DFT results

PrNiGe₂ [Cmcm]; r2SCAN meta-GGA; resistivity × MFP, worst axis: 23.1 ×10⁻¹⁶ Ω m²
Co4Ir3 [Immm]; r2SCAN meta-GGA; resistivity × MFP, worst axis: 28.1 ×10⁻¹⁶ Ω m²
Ti₃Nb₂Ga [P3̄m1]; r2SCAN meta-GGA; resistivity × MFP, worst axis: 24.6 ×10⁻¹⁶ Ω m²
Mg3Pt [P63/mmc]; r2SCAN meta-GGA; resistivity × MFP, worst axis: 11.4 ×10⁻¹⁶ Ω m²
Sr₃Cu₂Al₇ [R3̄m]; r2SCAN meta-GGA; resistivity × MFP, worst axis: 20.0 ×10⁻¹⁶ Ω m²
Sc4Cu3Zn [Pmmm]; r2SCAN meta-GGA; resistivity × MFP, worst axis: 11.7 ×10⁻¹⁶ Ω m²
LaPd₂As₂ [P4/nmm]; r2SCAN meta-GGA; resistivity × MFP, worst axis: 47.9 ×10⁻¹⁶ Ω m²
Ba₄Ge₅Si₂ [P2/m]; r2SCAN meta-GGA; resistivity × MFP, worst axis: 44.2 ×10⁻¹⁶ Ω m²